DFT results

rhombohedral InGaZnO4 (R3m) with W substituting for 11.1% of the In (1.4×10²¹ dopants per cm³), crystal with Ga and Zn in separate layers, periodic array of neutral dopants, at the undoped r2SCAN lattice, site symmetry m, no spin-orbit coupling
functional: TASK on r2SCAN geometries
remark: the same calculation in HSE06 missed its lab check; dopant states pin the Fermi level, so the carrier count is an estimate
theoretical Eg(doped) − Eg(undoped), taken between host-like band edges: 0.042 eV

SiGe (F-43m) with In replacing 3.12% of the Ge atoms (7.3×10²⁰ cm⁻³), ordered alloy, periodic array of neutral dopants, at the undoped r2SCAN lattice, no spin-orbit coupling
functional: TASK on r2SCAN geometries
remark: the same calculation in HSE06 missed its lab check
theoretical Eg(doped) − Eg(undoped), taken between host-like band edges: -0.118 eV

SiGe (F-43m) with C replacing 3.12% of the Si atoms (7.3×10²⁰ cm⁻³), ordered alloy, periodic array of neutral dopants, at the undoped r2SCAN lattice, no spin-orbit coupling
functional: TASK on r2SCAN geometries
remark: the same calculation in HSE06 missed its lab check; other states lie between the host-like edges
theoretical Eg(doped) − Eg(undoped), taken between host-like band edges: -0.012 eV

SiGe (F-43m) with N replacing 3.7% of the Si atoms (8.7×10²⁰ cm⁻³), ordered alloy, periodic array of neutral dopants, at the undoped r2SCAN lattice, no spin-orbit coupling
functional: TASK on r2SCAN geometries
remark: not checked against measurements
theoretical Eg(doped) − Eg(undoped), taken between host-like band edges: 0.023 eV

2H-phase MoS2 (P63/mmc) with 2.08% P-for-S substitution (dopant concentration 7.7×10²⁰ cm⁻³), bulk layered crystal, periodic array of neutral dopants, at the undoped r2SCAN+rVV10 lattice, no spin-orbit coupling
functional: r2SCAN on r2SCAN+rVV10 geometries
remark: the same calculation in HSE06 missed its lab check
theoretical Eg(doped) − Eg(undoped), taken between host-like band edges: -0.074 eV

heavily cerium-doped β-Ga2O3 (C2/m) with dopants occupying 4.17% of the gallium sites (1.6×10²¹ atoms/cm³), periodic array of neutral dopants, site beside 6 O, at the undoped r2SCAN lattice, site symmetry m, no spin-orbit coupling
functional: HSE06 on r2SCAN geometries
remark: this method missed its lab check; other states lie between the host-like edges
theoretical Eg(doped) − Eg(undoped), taken between host-like band edges: 0.169 eV

rhombohedral InGaZnO4 (R3m) with Y substituting for 25% of the In (3.1×10²¹ dopants per cm³), crystal with Ga and Zn in separate layers, periodic array of neutral dopants, at the undoped r2SCAN lattice, no spin-orbit coupling
functional: TASK on r2SCAN geometries
remark: the same calculation in HSE06 missed its lab check
theoretical Eg(doped) − Eg(undoped), taken between host-like band edges: 0.326 eV

InP (F-43m) with Mg replacing 1.56% of the In atoms (3.1×10²⁰ cm⁻³), periodic array of neutral dopants, at the undoped r2SCAN+rVV10 lattice, no spin-orbit coupling
functional: r2SCAN
remark: the same calculation in HSE06 missed its lab check
theoretical Eg(doped) − Eg(undoped), taken between host-like band edges: 0.019 eV

SiGe (F-43m) with Ga replacing 3.7% of the Ge atoms (8.7×10²⁰ cm⁻³), ordered alloy, periodic array of neutral dopants, at the undoped r2SCAN lattice, no spin-orbit coupling
functional: LAK on r2SCAN geometries
remark: the same calculation in HSE06 missed its lab check
theoretical Eg(doped) − Eg(undoped), taken between host-like band edges: -0.069 eV

F-43m 3C-SiC with Ge impurities filling 3.12% of the Si sites (N_Ge = 1.5×10²¹ cm⁻³), periodic array of neutral dopants, at the undoped r2SCAN lattice, no spin-orbit coupling
functional: HSE06 on r2SCAN geometries
remark: this method missed its lab check
theoretical Eg(doped) − Eg(undoped), taken between host-like band edges: 0.010 eV

GaAs (F-43m) with Be on 1.56% of the Ga sites (3.4×10²⁰ cm⁻³), periodic array of neutral dopants, at the undoped r2SCAN lattice, no spin-orbit coupling
functional: LAK on r2SCAN geometries
remark: the same calculation in HSE06 missed its lab check
theoretical Eg(doped) − Eg(undoped), taken between host-like band edges: 0.002 eV

SiGe (F-43m) with P on 1.56% of the Ge sites (3.7×10²⁰ cm⁻³), ordered alloy, periodic array of neutral dopants, at the undoped r2SCAN lattice, no spin-orbit coupling
functional: r2SCAN
remark: the same calculation in HSE06 missed its lab check
theoretical Eg(doped) − Eg(undoped), taken between host-like band edges: -0.017 eV

Zn-doped InAs (F-43m, 6.25% of In sites substituted, 1.1×10²¹ cm⁻³), periodic array of neutral dopants, at the undoped r2SCAN+rVV10 lattice, no spin-orbit coupling
functional: LAK on r2SCAN geometries
remark: the same calculation in HSE06 missed its lab check
theoretical Eg(doped) − Eg(undoped), taken between host-like band edges: -0.010 eV

heavily chlorine-doped β-Ga2O3 (C2/m) with dopants occupying 5.56% of the oxygen sites (3.2×10²¹ atoms/cm³), periodic array of neutral dopants, site beside 3 Ga (1 of them tetrahedral), at the undoped r2SCAN lattice, no spin-orbit coupling
functional: HSE06 on r2SCAN geometries
remark: this method missed its lab check
theoretical Eg(doped) − Eg(undoped), taken between host-like band edges: -0.301 eV

Ge (Fd-3m) with C on 1.85% of the Ge sites (8.1×10²⁰ cm⁻³), periodic array of neutral dopants, at the undoped r2SCAN lattice, no spin-orbit coupling, conduction band edge taken at L
functional: HSE06 on r2SCAN geometries
remark: this method missed its lab check; other states lie between the host-like edges; the band edge that is followed isn't the host's outermost in this method; the doped cell is a semimetal
theoretical Eg(doped) − Eg(undoped), taken between host-like band edges: -0.200 eV

InAs (F-43m) with Ge replacing 3.7% of the As atoms (6.6×10²⁰ cm⁻³), periodic array of neutral dopants, at the undoped r2SCAN+rVV10 lattice, no spin-orbit coupling
functional: LAK on r2SCAN geometries
remark: the same calculation in HSE06 missed its lab check
theoretical Eg(doped) − Eg(undoped), taken between host-like band edges: -0.080 eV

heavily Ga-doped In2O3 (Ia-3) with 3.12% substitution on the In sublattice (9.5×10²⁰ cm⁻³), periodic array of neutral dopants, site beside 6 O, at the undoped r2SCAN lattice, site symmetry -3, no spin-orbit coupling
functional: LAK on r2SCAN geometries
remark: the same calculation in HSE06 missed its lab check; another form is close in energy, and other methods may prefer it
theoretical Eg(doped) − Eg(undoped), taken between host-like band edges: -0.031 eV

P-doped 3C-SiC (F-43m, 7.6×10²⁰ cm⁻³, 1.56% of C sites substituted), periodic array of neutral dopants, at the undoped r2SCAN lattice, no spin-orbit coupling
functional: r2SCAN
remark: the same calculation in HSE06 missed its lab check
theoretical Eg(doped) − Eg(undoped), taken between host-like band edges: -0.054 eV

GaAs (F-43m) with Ge on 6.25% of the As sites (1.4×10²¹ cm⁻³), periodic array of neutral dopants, at the undoped r2SCAN lattice, no spin-orbit coupling
functional: TASK on r2SCAN geometries
remark: the same calculation in HSE06 missed its lab check
theoretical Eg(doped) − Eg(undoped), taken between host-like band edges: -0.062 eV

SiGe (F-43m) with Ga on 3.12% of the Ge sites (7.3×10²⁰ cm⁻³), ordered alloy, periodic array of neutral dopants, at the undoped r2SCAN lattice, no spin-orbit coupling
functional: HSE06 on r2SCAN geometries
remark: this method missed its lab check
theoretical Eg(doped) − Eg(undoped), taken between host-like band edges: -0.071 eV

4H-SiC (P63mc) with As on 6.25% of the Si sites (3.0×10²¹ cm⁻³), periodic array of neutral dopants, site beside 4 C (quasi-cubic), at the undoped r2SCAN lattice, site symmetry 3m, no spin-orbit coupling
functional: r2SCAN
remark: the same calculation in HSE06 missed its lab check; another form is close in energy, and other methods may prefer it
theoretical Eg(doped) − Eg(undoped), taken between host-like band edges: -0.059 eV

heavily Sc-doped In2O3 (Ia-3) with 3.12% substitution on the In sublattice (9.5×10²⁰ cm⁻³), periodic array of neutral dopants, site beside 6 O, at the undoped r2SCAN lattice, site symmetry 2, no spin-orbit coupling
functional: r2SCAN
remark: the same calculation in HSE06 missed its lab check; another form is close in energy, and other methods may prefer it
theoretical Eg(doped) − Eg(undoped), taken between host-like band edges: 0.096 eV

InAs (F-43m) with S replacing 1.56% of the As atoms (2.8×10²⁰ cm⁻³), periodic array of neutral dopants, at the undoped r2SCAN+rVV10 lattice, no spin-orbit coupling
functional: r2SCAN
remark: the same calculation in HSE06 missed its lab check
theoretical Eg(doped) − Eg(undoped), taken between host-like band edges: -0.023 eV

Si-doped InAs (F-43m, 6.25% of As sites substituted, 1.1×10²¹ cm⁻³), periodic array of neutral dopants, at the undoped r2SCAN+rVV10 lattice, no spin-orbit coupling
functional: r2SCAN
remark: the same calculation in HSE06 missed its lab check
theoretical Eg(doped) − Eg(undoped), taken between host-like band edges: 0.035 eV